Calculated properties

Formula	Case	Method	Remark	Indium-115 quadrupolar coupling C_Q [MHz]	Electric field gradient asymmetry parameter
amorphous InGaZnO4	In atom (bonded to 6 O; 3.09 Å from the defect) at an O vacancy holding one H (charge -1; as H on metal; the missing O was bonded to 3 In and 1 Zn; nearest metals Zn at 1.6 Å, In at 1.9 Å, In at 2.4 Å, In at 2.4 Å and Ga at 3.5 Å)	r²SCAN	such values missed their lab check, which had only other elements; a learned potential made the glass; metals trap two of the electrons, and in HSE06 such forms are almost never as stable as charge +1	279	0.77